Computed values

Compound	System	Method	Remark	Result
reaction Ru(C2H5)Cp(CO)2* → Ru(C2H5)Cp(CO)* + CO* on Ru(0001) precovered with 3.8 NH per nm²	1.59 nm² of surface per periodic cell	rev-vdW-DF2	this method missed its lab check on clean surfaces' barriers	reaction barrier measured from the adsorbed reactant 0.35 eV; E_a,app (from the gas-phase reactant) -1.99 eV; transition-state destabilisation relative to the clean surface, both energies referenced to the gas (positive = less stable) 0.69 eV
the reaction cyclo[C(CH2CH3)CH2CH2CH2CHCH]* → cyclo[C(CH2CH3)CH2CH2CHCHCH]* + H* on Mo(110)	-	RPBE//rev-vdW-DF2	-	reaction barrier measured from the adsorbed reactant 0.29 eV
elementary step CH₃NH₂* + * → CH₃* + NH₂* on Ir(111)	-	rev-vdW-DF2	this method missed its lab check; a stray imaginary mode, so a lower structure may lie near	reaction barrier measured from the adsorbed reactant 2.52 eV; E_a,app (from the gas-phase reactant) 0.99 eV
H abstraction from NH₃* forming NH₂* and H* on Rh(111) functionalized with 1.9 acac per nm²	1.57 nm² cell, acac: acetylacetonate	optB88-vdW//rev-vdW-DF2	the same calculation in rev-vdW-DF2 missed its lab check on clean surfaces' barriers	reaction barrier measured from the adsorbed reactant 1.55 eV; E_a of the reverse step, with the products adsorbed apart as the reference 1.16 eV
surface step RuH(PF₃)₃(ads) → RuH(PF₃)₂(ads) + PF₃(ads) on CsCl-structured RuSi(110) with mixed Ru/Si termination	-	rev-vdW-DF2	this method missed its lab check	reaction barrier measured from the adsorbed reactant 0.85 eV
NH₂N* → NHN* + H* on N/Ti-terminated TiN(100)	-	rev-vdW-DF2	this method missed its lab check	reaction barrier measured from the adsorbed reactant 0.95 eV
surface decomposition of SiI₃N(CH₃)₂* to SiI₂N(CH₃)₂* + I* on the Si termination of TiSi₂(111) in the C54 phase	-	RPBE//rev-vdW-DF2	the reactant is unbound in this method, so this means little	reaction barrier measured from the adsorbed reactant 0.44 eV
reaction Mo((CH3)3CN)2(N(CH3)2)N* → Mo((CH3)3CN)2N* + N(CH3)2* on Mo/N-terminated β-Mo2N(001)	-	r²SCAN+rVV10//rev-vdW-DF2	the same calculation in rev-vdW-DF2 missed its lab check; the program warned about an electronic state	reaction barrier measured from the adsorbed reactant 0.77 eV
elementary step *Al(acac)Cl → *Al(acac) + *Cl on the Al/Ir termination of IrAl(110)	acac: acetylacetonate	RPBE//rev-vdW-DF2	the top lies below the separated reactants or products	reaction barrier measured from the adsorbed reactant -0.03 eV
AlH₃I* → AlH₃* + I* on Cu(111)	-	rev-vdW-DF2	this method missed its lab check; a bond is so stretched that an adsorbate may be little more than its pieces	reaction barrier measured from the adsorbed reactant 0.13 eV
bond scission in HN(CH₃)₂* yielding N(CH₃)₂* + H* on hexagonal MoSi₂(101̄1) terminated by Si atoms	-	r²SCAN+rVV10//rev-vdW-DF2	the same calculation in rev-vdW-DF2 missed its lab check	reaction barrier measured from the adsorbed reactant 0.96 eV; E_a,app (from the gas-phase reactant) -0.44 eV
the reaction CHCCCHCHC* → CHCHCCCH* + C* on Ni/Si-terminated NiSi(111)	-	optB88-vdW//rev-vdW-DF2	the same calculation in rev-vdW-DF2 missed its lab check	reaction barrier measured from the adsorbed reactant 1.29 eV